DFT results

amorphous oxide of Ga and Zn in the atomic ratio 5:1, Ga atom (with a share of the trapped electrons; neighbours O at 1.88, 1.95 and 1.97 Å; nearest metal Ga at 2.41 Å; 2.88 Å from the defect) at interstitial H (charge -1; as a hydroxyl; nearest metals Ga at 2.5 Å, Zn at 2.5 Å, Ga at 2.6 Å, Ga at 2.7 Å and Ga at 2.9 Å) | HSE06 on r2SCAN geometries (remark: such values missed their lab check; a learned potential made the glass; metals trap two of the electrons) | gallium-71 quadrupolar coupling C_Q: -27.2 MHz | EFG asymmetry parameter η: 0.51
amorphous oxide of Ga and Zn in the atomic ratio 1:2, Ga atom (neighbours O at 1.80, 1.84 and 1.85 Å; H at 1.68 Å; nearest metal Zn at 2.93 Å; 1.68 Å from the defect) at an O vacancy holding one H (charge +1; as H on metal; the missing O was bonded to 1 Ga and 2 Zn; nearest metals Ga at 1.8 Å, Zn at 1.9 Å, Zn at 2.6 Å, Zn at 3.4 Å and Ga at 3.4 Å) | DFT-r2SCAN (remark: such values missed their lab check; a learned potential made the glass) | gallium-71 quadrupolar coupling C_Q: -9.8 MHz | EFG asymmetry parameter η: 0.66
amorphous oxide of Ga and Zn in the atomic ratio 1:1, Ga atom (bonded to 4 O; 3.52 Å from the defect) at an O vacancy (charge 0; the missing O was bonded to 2 Ga and 1 Zn; nearest metals Ga at 1.4 Å, Zn at 1.8 Å, Ga at 2.0 Å, Zn at 3.1 Å and Zn at 3.2 Å) | DFT-r2SCAN (remark: such values missed their lab check; a learned potential made the glass; the sign means little, as η is near 1) | gallium-71 quadrupolar coupling C_Q: 16.5 MHz | EFG asymmetry parameter η: 0.98
amorphous oxide of In and Ga in the atomic ratio 1:5, Ga atom (bonded to 4 O; 3.73 Å from the defect) at an O vacancy (charge +2; the missing O was bonded to 1 In and 2 Ga; nearest metals Ga at 2.1 Å, Ga at 2.4 Å, In at 2.5 Å, Ga at 3.6 Å and Ga at 3.6 Å) | HSE06 on r2SCAN geometries (remark: such values missed their lab check; a learned potential made the glass; includes a lasting rearrangement of the glass) | gallium-71 quadrupolar coupling C_Q: -11.0 MHz